MoMnSi (Pnma, No. 62) | r²SCAN | largest local moment 2.89 Bohr magnetons | saturation magnetisation μ_0M_s 0.00 T | magnitude of the spin polarisation of the Fermi-level density of states 0.00 % | ferromagnetic stabilization energy relative to the lowest competing magnetic order -79 meV per magnetic atom
Fe17Ti7O32 (P1) | r2SCAN+U | largest local moment 3.96 Bohr magnetons | saturation magnetisation μ_0M_s 1.13 T | ferromagnetic stabilization energy relative to the lowest competing magnetic order -30 meV per magnetic atom
Ti$_4$CO$_2$ (R3m, No. 160) | r2SCAN+rVV10 | largest local moment 0.70 Bohr magnetons | saturation magnetisation μ_0M_s 0.00 T | magnitude of the spin polarisation of the Fermi-level density of states 0.00 % | ferromagnetic stabilization energy relative to the lowest competing magnetic order -34 meV per magnetic atom
CaPd6TiSe2S6 (R-3) | r²SCAN | largest local moment 0.64 Bohr magnetons | saturation magnetisation μ_0M_s 0.00 T | magnitude of the spin polarisation of the Fermi-level density of states 0.00 % | ferromagnetic stabilization energy relative to the lowest competing magnetic order -9 meV per magnetic atom
InMoO (P-421m) | r²SCAN | largest local moment 1.14 Bohr magnetons | saturation magnetisation μ_0M_s 0.01 T | magnitude of the spin polarisation of the Fermi-level density of states 9 %
MgCoCuZn$_2$As$_3$ (P2$_1$/m, No. 11) | r2SCAN+rVV10 | largest local moment 1.69 Bohr magnetons | saturation magnetisation μ_0M_s 0.00 T | magnitude of the spin polarisation of the Fermi-level density of states 0.00 % | ferromagnetic stabilization energy relative to the lowest competing magnetic order -16 meV per magnetic atom
zinc-blende MnSe (F-43m) | r²SCAN | largest local moment 4.25 Bohr magnetons | saturation magnetisation μ_0M_s 0.00 T | ferromagnetic stabilization energy relative to the lowest competing magnetic order -137 meV per magnetic atom
CaRu2O4 (Pnma) | r²SCAN | largest local moment 0.51 Bohr magnetons | saturation magnetisation μ_0M_s 0.00 T | ferromagnetic stabilization energy relative to the lowest competing magnetic order -3 meV per magnetic atom